- WSSe (R3m, No. 160), ultrathin sheet, 2 layers: SCAN (remark: doubtful) valence band maximum below the vacuum level 4.43 eV
- HfTiGeSi3 (100) (C2, No. 5), 8.6 Å film: PET-OMat-S (machine-learned potential) surface energy per unit area 1.49 J m-2
- zinc-blende AlAs (F-43m), (110) surface, 6.1 Å film: DFT-PBEsol theoretical smallest valence-to-conduction band gap at the same k-point 0.495 eV [observed: bulk AlAs (zincblende, F-43m): smallest direct gap = 3.14 eV (300 K, transmission)]
- InW (Pm-3m, No. 221): rSCAN density of states within about 0.4 eV of the Fermi energy 0.948 states/eV per atom, directionally averaged bare plasma frequency 6.426 eV, (ρλ)_avg over directions 7.346 10⁻¹⁶ Ω m²
- Ge2BiSbSe5 (Cm, No. 8): DFT-PBEsol volume 25.9 Å³/atom
- Ni2GeSi (P21/m), (001) surface, 17.3 Å film: DFT-PBE surface energy per unit area 1.34 J m-2
- TiAu4 (110) (I4/m, No. 87), 9.1 Å film: DFT (LDA) (remark: doubtful: it includes the strain energy of another functional's geometry) surface energy per unit area 1.72 J m-2
- Mo6SnS8 (R-3): DFT (LDA) (remark: doubtful) density of states within about 0.4 eV of the Fermi energy 0.471 states/eV per atom
- InAlP2 (100) (P-4m2, No. 115), 10.0 Å film: DFT-r2SCAN valence band maximum below the vacuum level 5.55 eV
- WMoO6 (Pmn21, No. 31): r2SCAN+rVV10 volume 12.3 Å³/atom
- GeBiSbTe4 (R3m, No. 160), ultrathin sheet, 2 layers: HSEsol theoretical smallest valence-to-conduction band gap at the same k-point 0.746 eV [observed: bulk GeBiSbTe4 (trigonal, R-3m): band gap = 0.2 eV]
- Nb2CrMnP2 (Pmn21), (100) surface, 7.0 Å film: DFT-PBEsol net spin moment 0.53 μ_B/atom
- BaSbCl (Cc), (010) surface, 5.3 Å film: PBEsol+D3(BJ) (remark: doubtful: the cells may differ in a second way, such as a distortion that only some of them made, so their differences needn't come from the stated change) valence band maximum below the vacuum level 4.12 eV
- Ge7Si (P3m1, No. 156), neutral point defect Va_Ge (site 6 of 7), 32-atom cell: GFN1-xTB (tight binding) theoretical occupied-unoccupied gap 0.000 eV
- Ge15Si (Pm, No. 6), neutral point defect Va_Ge (site 15 of 15), 32-atom cell, Si-rich: AM05 (remark: doubtful: it includes the strain energy of another functional's geometry) defect formation enthalpy ΔHf 2.02 eV
- rock-salt potassium fluoride (001), 5.3 Å film: DFT (LDA) (remark: doubtful: it includes the strain energy of another functional's geometry) surface energy per unit area 0.28 J m-2
- AgCuAl (100) (C2/m, No. 12), 13.1 Å film: DFT-PBEsol work function Φ 4.62 eV
- W3GeSi5 (010) (Fmm2, No. 42), 6.9 Å film: DFT (LDA) work function Φ 4.60 eV
- YScIn2N4 (R-3m, No. 166): DFT (LDA) (remark: doubtful: it includes the strain energy of another functional's geometry) formation enthalpy -1.12 eV per atom
- Cd2SSe (11-20) (R-3m, No. 166), 5.9 Å film: DFT-PBEsol density of states within about 0.2 eV of the Fermi energy 0.383 states/eV per atom
- MgGeN2 (P3m1), (11-20) surface, 8.0 Å film: PET-OMat-S (machine-learned potential) surface energy per unit area 1.10 J m-2
- Pb5Sn2S4Se3 (C2, No. 5), neutral point defect H_i, 28-atom cell, from the pure elements: optB88-vdW (remark: doubtful: it includes the strain energy of another functional's geometry) defect formation enthalpy ΔHf 1.80 eV
- ZrTiSi2 (010) (Pmn21, No. 31), 20.3 Å film: PET-OMat-S (machine-learned potential) surface energy per unit area 2.21 J m-2
- HfTaCN (P1), Mo substituting for Hf (site 2 of 3), 1 in 6: DFT-PBE density of states within about 0.4 eV of the Fermi energy 0.308 states/eV per atom